PBEsol ΔSCF on r2SCAN+rVV10 geometries predicts that a surface Ru atom (bonded to H and 9 Ru, and to Ge of the adsorbate; 0.1 Å above the adsorbate-free surface's top heavy atom; one of 3 alike) beside reacted GeH4 (split into GeH (on Ru) and 3 × H (on Ru)) on bare Ru(0001) surface (coverage 0.99 per nm²) (remark: its lab check passed, but had no case like this; other products may be lower) has an E_B(Ru 3d5/2) (E_F = 0, calibrated to one experimental line) of 279.66 eV and a Ru 3d5/2 binding energy shift relative to the substrate peak of -0.33 eV.
LAK on r2SCAN geometries gives a Ga atom (bonded to 4 O; 3.28 Å from the defect) at interstitial H (charge -1; as H on metal; nearest metals Ga at 1.6 Å, Zn at 2.9 Å, Ga at 3.2 Å, In at 3.2 Å and Ga at 3.3 Å) in a-InGaZnO₄ (remark: such values missed their lab check; a learned potential made the glass; usually not the lowest form at this charge) a gallium-71 quadrupolar coupling C_Q of 22.0 MHz.